First-principles data

Task: estimate the r2SCAN result for H_i^0 in Cd6SSe4Te [Cm] (36-atom supercell).
Answer: calculated widest band gap in the vicinity of the Fermi level 0.818 eV and calculated energy separation between the highest filled and lowest empty states 0.000 eV

Task: estimate the PET-MAD-S 1.6 (machine-learned potential) result for Sb_Sn (5-fold site) in SrRh2Sn2 [Cmme] (1/12 substitution).
Answer: substitutional energy -0.34 eV

Q: What does r²SCAN+D3(BJ)-ATM give for W substituting for Nb in NbAu2 [I4/mmm] (1 in 9)?
A: The substitutional energy is 1.33 eV.

Q: What does r2SCAN give for Mg2Cd3S4Te [I-4m2]?
A: The lattice parameter along the a axis is 4.223 Å and the c lattice constant is 29.12 Å.

Task: estimate the PBEsol+U result for Cu_Mn in FrMnF3 [Pm-3m] (1/6 substitution).
Answer: total magnetization of the cell 3.994 μ_B and maximum local spin moment 4.681 μ_B

Q: What does r2SCAN give for Te_As (site 2 of 2) in In4As3Sb [P-4m2] (1/12 substitution)?
A: The lattice parameter along the a axis is 4.470 Å, the c lattice constant is 12.37 Å, the mean distance between the dopant and its 4 nearest neighbours is 2.913 Å and the relative change in volume per atom is 2.200 %.

Q: What does PBEsol give for the (110) face of CaZr4Zn5 [P4/mmm] (4.7 Å thick film)?
A: The work function Φ is 3.82 eV.

Q: What does HSE03+SOC give for an isolated sheet of TiSnSe2Te2 [P2/m] (2-layer slab) (remark: doubtful: the k-mesh, or the interpolation on it, may be too coarse)?
A: The density of states within about 0.2 eV of the Fermi energy is 0.216 states/eV per atom.

Task: estimate the HSEsol result for the (100) face of HfNbAg [P4/nmm] (8.5 Å thick film).
Answer: calculated energy gap 0.00 eV

Task: estimate the MVS result for Ru_Al^0 in TiRu3Al2 [P4/mmm] (24-atom supercell).
Answer: density of states within about 0.4 eV of the Fermi energy 0.600 states/eV per atom

Q: What does HSE06 give for the (110) face of Sc2IrAl [P4/mmm] (11.6 Å thick film) (remark: doubtful: the k-mesh, or the interpolation on it, may be too coarse)?
A: The density of states within about 0.2 eV of the Fermi energy is 0.442 states/eV per atom.

Q: What does PBEsol give for V3GaC [Cmcm]?
A: The average volume per atom is 11.8 Å³/atom.

Q: What does HSE12 give for the (10-10) face of Hf3PdNi2Al3 [P-62m] (18.0 Å thick film)?
A: The calculated energy gap is 0.00 eV.

Q: What does SOGGA give for Au_Zn (site 1 of 2) in SrAg6Zn6 [C2/m] (1/12 substitution)?
A: The density of states within about 0.4 eV of the Fermi energy is 0.339 states/eV per atom.

Task: estimate the B3LYP result for Hf_Sc (next to 5 Br and 1 Co) in Sc7CoBr12 [R-3] (14.3% Hf doping).
Answer: calculated widest band gap in the vicinity of the Fermi level 1.821 eV, calculated energy separation between the highest filled and lowest empty states 1.699 eV, total magnetization of the cell 1 μ_B and maximum local spin moment 0.632 μ_B

Task: estimate the HISS+SOC result for the (010) face of Sr2CeO4 [Pbam] (10.3 Å thick film).
Answer: calculated energy gap 4.59 eV